Calculations on O3Sb2 (P2_1/c, monoclinic) with rev-vdW-DF2 yield a ΔE relative to Pccn of 23.00 meV/atom. With DFT (LDA), we obtain for intermetallic RhPd4Zn5 (P4/mmm, tetragonal) a N(E) within ~0.2 eV of EF of 0.279 states/eV per atom. Calculations on Rb3MnCl5 (rubidium manganese chloride) (I4/mcm, tetragonal) with PET-OMat-S (machine-learned potential) yield an incompressibility of 12 GPa. Calculations on intermetallic Cr4Al11 (P-1, triclinic) (at 12 GPa) with SOGGA (remark: doubtful: the cells may differ in a second way, such as a distortion that only some of them made, so their differences needn't come from the stated change) yield a N(E) within ~0.4 eV of EF of 0.507 states/eV per atom and a maximum atom-resolved spin moment of 0.000 Bohr magnetons. With MACE-MPA-0 (machine-learned potential), we obtain for AlSbSi (P3m1, trigonal) (+3% biaxial strain in the (11-20) plane) a volume of 27.5 Å3/atom. Calculations on ClErLa2O4 (P4/mmm, tetragonal) with SevenNet-l3i5 (machine-learned potential) (remark: not the ground state) yield a volume of 18.6 Å3/atom. Calculations on AsGaSZn (R3m, rhombohedral) (+0.8% biaxial strain in the (0001) plane) with DFT-r2SCAN yield a strain energy per atom of 1.391 meV/atom and an average in-plane normal stress (+ tensile, − compressive) of 1.293 GPa. Calculations on BeIn5O8 (beryllium indium oxide) (F-43m, cubic) with N12 yield a volume of 12.5 Å3/atom. With DFT-PBEsol, we obtain for Nb2CoNiSi2 (niobium cobalt nickel silicide) (R-3m, rhombohedral) an elastic constant C33 of 250.5 GPa, an elastic constant C44 of 58.15 GPa, a νH of 0.358, a longitudinal sound velocity vl (polycrystalline) of 6.224 km/s, a transverse sound velocity vt of the polycrystalline aggregate of 2.929 km/s and a Debye temperature derived from elastic moduli of 397.4 K. With DFT (LDA), we obtain for Tl2WBr6 (thallium tungsten bromide) (Fm-3m, cubic) a N(E) within ~0.2 eV of EF of 1.066 states/eV per atom. With MS-PBEl, we obtain for TiSnZrS6 (titanium tin zirconium sulfide) (P-31c, trigonal) a computed lowest direct band-gap energy E_dir of 1.039 eV. With DFT-PBEsol, we obtain for Ta3N5 (Cmcm) (+1% biaxial strain in the (100) plane) (remark: doubtful) a mh* (harmonic average over directions) of 0.518 m0. With PET-MAD-S 1.6 (machine-learned potential), we obtain for intermetallic Hf4InBi (Cmmm, orthorhombic) a heat of formation of -0.16 eV per atom. With DFT-PBEsol, we obtain for In5GaP6 (P3m1) (+1% biaxial strain in the (0001) plane) a volume of 24.9 Å3/atom. With PBEsol+DMFT, we obtain for Fe5Ge2 (iron germanide) (Ibam, orthorhombic) (-2% biaxial strain in the (001) plane) a long-time d-shell moment in the paramagnet (maximum over sites) of 2.038 Bohr magnetons and a maximum equal-time d-shell moment of 2.431 Bohr magnetons. With PET-MAD-S 1.6+D3(BJ) (machine-learned potential), we obtain for C6H9N3Te2 (P21) a Voigt–Reuss–Hill shear modulus of 7.45 GPa, a modulus of elasticity (Hill average) of 18.44 GPa and a νH of 0.238. Calculations on AlSb2Se (P-1, triclinic) with DFT-PBEsol yield a density of 5.462 g/cm3, a nearest-neighbor distance averaged over all atoms of 2.632 angstrom, a cell parameter a of 3.995 angstrom, a unit-cell parameter b of 6.992 angstrom, a c-axis length of 8.358 angstrom and a mean bond length between the Al site and its 4 nearest neighbours of 2.561 angstrom. With DFT-HSE06, we obtain for AsSe4Tl3Zn (P1, triclinic) a cell parameter a of 5.971 angstrom, a unit-cell parameter b of 7.252 angstrom, a c-axis length of 7.319 angstrom, a density of 6.713 g/cm3, a nearest-neighbor distance averaged over all atoms of 2.561 angstrom and a shortest Tl–neighbor distance in the first coordination shell of 2.648 angstrom. With DFT-PBEsol, we obtain for Ba3Sc4O9 (barium scandium oxide) (R-3, rhombohedral) a heat of formation of -3.36 eV per atom. With DFT-PBEsol, we obtain for Rb2LiAuH6 (rubidium lithium gold hydride) (I4/mmm, tetragonal) a Debye temperature derived from elastic moduli of 224.3 K. Calculations on Ti4CoPd (P4/mmm) with DFT-r2SCAN yield a volume of 15.2 Å3/atom. With DFT-r2SCAN, we obtain for HgPbS2 (mercury lead sulfide) (P-4m2, tetragonal) a computed lowest direct band-gap energy E_dir of 1.231 eV. Calculations on Sr3Mg2P4 (C2/m) (+2% biaxial strain in the (100) plane) with DFT-r2SCAN yield a volume of 25.3 Å3/atom. With DFT-HSE06, we obtain for intermetallic Nb2VNi (Ama2, orthorhombic) (-0.8% uniaxial strain along [010]) a volume of 14.8 Å3/atom.